gaseous Ni(iPr-amd)⁺ (triplet, cation of: (N,N'-diisopropylacetamidinato)nickel) was studied in r2SCAN-D4//ωB97X-D3(BJ) (remark: the singlet is spin-contaminated, so the true gap is probably about twice this), where its electronic energy of the singlet state with respect to the triplet state equals 0.38 eV.